{"formula": "Mn2SbO2(AsO4)", "sg": "Pnma, #62", "xc": "r2SCAN+U", "mass density [g/cm3]": 4.82, "E_compound − E_competing phases [meV/atom]": 16}
{"formula": "Ti4Zn3Al", "sg": "Pmmm, #47", "xc": "r2SCAN", "magnetic moment per atom [μB per atom]": 0.00}
{"formula": "ordered CuGa0.5Al0.5Se2", "sg": "I-4, #82", "xc": "r2SCAN", "mass density [g/cm3]": 5.16, "E_compound − E_competing phases [meV/atom]": 1, "E_coh [eV atom⁻¹]": 3.70}
{"formula": "BaSrMgWO6", "sg": "P4/nmm", "xc": "HSE06", "theoretical band gap E_g [eV]": 4.32}
{"formula": "ScSeS", "sg": "Pnma, #62", "xc": "r2SCAN+rVV10", "magnetic moment per atom [μB per atom]": 0.00}
{"formula": "ZnIrF6", "sg": "R-3", "case": "anion: F", "xc": "r2SCAN", "energy change on hydrolysis to give HF [eV per H₂O]": -0.87}
{"formula": "GdNiSi2", "sg": "Cmcm, #63", "xc": "r2SCAN", "heat of formation [eV atom⁻¹]": -0.85}
{"formula": "MgMnTe4", "sg": "P21/c", "xc": "r2SCAN+DMFT at 600 K with a fixed double counting, paramagnetic", "largest dynamically screened local magnetic moment along a single axis in the paramagnetic phase (DMFT) [μB]": 4.48}
{"formula": "MgSe2O5", "sg": "Pbcn, #60", "xc": "diffusion Monte Carlo on cohesion (with LDA's fixed nodes, against r2SCAN)", "cohesive energy correction ΔE_coh from diffusion quantum Monte Carlo [eV atom⁻¹]": -0.17}
{"formula": "PbCu2Se2S", "sg": "Cmc21, #36", "xc": "r2SCAN", "magnetic moment per atom [μB per atom]": 0.00}
{"formula": "Sr2Cu2CoO2S2 (1 0 5) surface", "sg": "I4/mmm, #139", "xc": "r2SCAN", "γ_surf [J/m2]": 0.72}
{"formula": "LuNi5", "sg": "P6/mmm, #191", "xc": "r2SCAN", "mass density [g/cm3]": 10.04, "E_compound − E_competing phases [meV/atom]": -15, "E_coh [eV atom⁻¹]": 4.90, "density of states at the Fermi energy [per eV per atom]": 0.72}
{"formula": "orthorhombic BaCl2", "sg": "Pnma, #62", "xc": "diffusion Monte Carlo on cohesion (with LDA's fixed nodes)", "atomisation energy per atom calculated with diffusion QMC [eV atom⁻¹]": 4.52, "experiment": "cohesive energy 1282 kJ/mol (298 K, enthalpy of atomisation at 298.15 K)"}
{"formula": "Ba3V2O7", "sg": "I4/mmm, #139", "xc": "r2SCAN", "heat of formation [eV atom⁻¹]": -2.96}
{"formula": "pyrochlore Lu2Mn2O7", "xc": "r2SCAN+U", "heat of formation [eV atom⁻¹]": -2.89}
{"formula": "CuInMo2O8", "sg": "C2/c, #15", "xc": "r2SCAN", "mass density [g/cm3]": 6.04, "E_compound − E_competing phases [meV/atom]": -6, "E_coh [eV atom⁻¹]": 5.20}